Computed values

According to SOGGA, TiNb3MoNi (I4/mmm) (remark: doubtful: the cell and its end members may not have kept one structure) has an energy of mixing from Ti4MoNi and Nb4MoNi in the P4/mmm structure of -44.84 meV/atom.